According to DFT (PBEsol), Bi₂AgS₃Br (P2₁/m, No. 11) (uniaxially strained by -2.4% along [100]) has a conduction-band effective mass of 0.34 m₀. At the DFT (PBEsol) level, KNaCl2 (P-3m1) (-0.75% biaxial strain in the (0001) plane) shows a conduction-band effective mass of 0.42 m₀. At the DFT (PBE) level, paraelectric TaLiO₃ (12 GPa) shows a conduction-band effective mass of 0.67 m₀. According to DFT (PBEsol), Ge₂SiN₄ (I4̄2d, No. 122) ((001) biaxial strain, ε = +2%) has a conduction-band effective mass of 0.30 m₀. According to DFT-LDA, Ga3SeS2 (C2/m) (+1.6% biaxial strain in the (010) plane) has a conduction-band effective mass of 0.15 m₀. According to DFT (PBE), Al₃InZn₂O₈ (Cm, No. 8) has a conduction-band effective mass of 0.28 m₀. At the DFT (PBEsol) level, GaAlSc₄N₆ (C2/m, No. 12) (+2.4% biaxial strain in (001), no Poisson relaxation) shows a conduction-band effective mass of 0.36 m₀. According to GLLB-SC, GaB₃N₂P₂ (Pmm2, No. 25) has a conduction-band effective mass of 0.52 m₀. At the vdW-DF level, Ga₂In₂SSe₃ (P3m1, No. 156) shows a conduction-band effective mass of 0.12 m₀. At the PBE+D3(BJ) level, MoSeTe (P6̄m2, No. 187) (remark: doubtful) shows a conduction-band effective mass of 0.48 m₀. According to r2SCAN meta-GGA, Ba3Ti2SnO9 (Cmmm) (-1.2% uniaxial strain along [100]) (remark: doubtful) has a conduction-band effective mass of 1.56 m₀. According to PBEsol+U, Zn₇S₅Se₂ (I4̄m2, No. 119) has a conduction-band effective mass of 0.17 m₀.